Computed values

* cyclo[CH2CHCHCHCHCH] adsorbed on Mo(111): rev-vdW-DF2 smallest bond length between C of the adsorbate and Mo of the surface 2.27 angstrom, smallest bond length between H of the adsorbate and Mo of the surface 2.13 angstrom, longest C–C bond in the adsorbed species 1.52 angstrom